Simulation summary

Compound & Symmetry & Functional & Modulus of hydrostatic compression [GPa] \\
\hline
NaNb$_{13}$O$_{33}$ & C2/m & r²SCAN & 164 \\
Nb3Se4S2 & P3m1 & r2SCAN+rVV10 & 31.8 \\
Sr$_4$Pd$_4$O$_{11}$ & P1 & r²SCAN & 130 \\
Cr$_2$GeS$_4$ & Fd-3m & r²SCAN & 55.6 \\
Sr5V3O12Br & P63/m & r²SCAN & 49.2 \\
GeSb4S7 & P-3m1 & r2SCAN+rVV10 & 34.1 \\
Sr$_2$AgBiO$_6$ & P2$_1$/c & r²SCAN & 75.2 \\
ZrSb & Cmcm & r²SCAN & 92.7 \\